Computed values

r2SCAN predicts that intermetallic Nb3WCr8 (No. 156) has a shear modulus of 68.1 GPa, a tensile modulus of 184 GPa, a Poisson ratio of 0.35, a ρ of 8.93 g/cm³, a bulk modulus (K) of 201 GPa and an A_U of 0.07. r2SCAN predicts that intermetallic TiTa2Nb6 (No. 12) has a Ti 3d projected DOS at the Fermi level (states/eV per Ti atom) of 1.68, a Ta 5d projected DOS at the Fermi level (states/eV per Ta atom) of 1.09 and a Nb 4d projected DOS at the Fermi level (states/eV per Nb atom) of 1.10.